Simulation summary

According to DFT-HSE06, C on O's site next to Ti on Hf's site in HfO2 (Pca21) (charge +1, spin 1/2, on the O site with 3 Hf at a mean 2.10 Å, about C1 symmetry, nucleus: Hf with 7 O at 2.09 to 2.27 Å, 3.11 Å from the atom with the most spin) (remark: this charge is never the stable one; the electron may be partly the host's own) has a net unpaired spin inside the atomic Voronoi polyhedron of 0.009 electrons, an atomic s spin population ρ$_{s}$ (PAW sphere) of 0.001 electrons, a PAW-sphere p spin population of the atom of 0.001 electrons and a d-projected spin magnetization within the atom's PAW sphere of 0.008 electrons.
According to DD-PBE0 on HSE06 geometries, a titanium dopant on a silicon site adjacent to a nitrogen dopant on a carbon site in 4H-silicon carbide (4H polytype, charge 0, spin 1/2, on the hexagonal site of C and the quasi-cubic site of Si, about Cs symmetry, nucleus: Si with 1 N at 1.83 Å and 3 C at 1.86 to 1.89 Å, 3.0 Å from the atom with the most spin) has a net unpaired spin inside the atomic Voronoi polyhedron of 0.009 electrons.